{"compound": "Ba9Bi4H", "space_group": "I4/m", "method": "r2SCAN+rVV10", "ΔHf [eV per atom]": -0.90}
{"compound": "1T''-niobium ditelluride", "method": "r2SCAN+rVV10", "ΔHf [eV per atom]": -0.55}
{"compound": "indium monotelluride (InTe)", "space_group": "I4/mcm", "method": "HSE06+D3", "ΔHf [eV per atom]": -0.34, "experiment": "formation enthalpy = -17.2 kcal/mol (298 K)"}
{"compound": "Ce2AlVO6", "space_group": "P2_1/c", "method": "r2SCAN+U", "ΔHf [eV per atom]": -3.43}
{"compound": "Hg2GeSiAs4", "space_group": "I-4", "method": "r2SCAN+rVV10", "ΔHf [eV per atom]": -0.01}
{"compound": "calcium orthogermanate (Ca2GeO4)", "space_group": "Cmcm", "method": "r2SCAN0", "ΔHf [eV per atom]": -2.76}
{"compound": "ScZr6N8", "space_group": "Fm-3m", "method": "DFT (r2SCAN)", "ΔHf [eV per atom]": -1.90}
{"compound": "Ba2CaCoV2F14", "space_group": "C2/c", "method": "r2SCAN+U", "ΔHf [eV per atom]": -3.57}